DFT results

* SrRu3O9(021) surface [P2_1/m], 2 O termination above O: r2SCAN work function φ 6.2 eV
* Ba2Pd3AuSb4(112) surface [P-4m2], PdSb termination above Ba2PdAuSb2: r2SCAN+rVV10 work function φ 3.9 eV
* Ta2Ge(100) surface [Pnma], Ta termination above 2 Ge: r2SCAN work function φ 3.7 eV
* CaIrO4(001) surface [P2_1], Ca termination above 2 O: r2SCAN work function φ 3.2 eV
* LaRu2Ge2(001) surface [I4/mmm], La termination above Ge: r2SCAN work function φ 2.0 eV
* Pt3Si(001) surface [C2/m], half a layer of Pt termination above Pt: r2SCAN work function φ 5.2 eV
* Fe6Ge5 [C2/m], (110) surface, ending in half a plane of FeGe over 2 Ge: r2SCAN work function φ 4.6 eV
* Co8RhS8(111) surface [Fm-3m], Rh termination above Co: r2SCAN work function φ 4.0 eV
* CuTe2 [Pa-3], (210) surface, ending in half a plane of Cu over 2 Te: r2SCAN work function φ 5.1 eV
* Ti3N(11-23) surface [R-3c], N termination above 2 Ti: r2SCAN work function φ 4.0 eV
* MgNi2Sn2 [Pmmn], (001) surface, ending in MgSn over Ni: r2SCAN work function φ 3.8 eV
* SrCa2LaAu4(10-11) surface [R-3m], Au termination above Ca, Au and La: r2SCAN work function φ 3.4 eV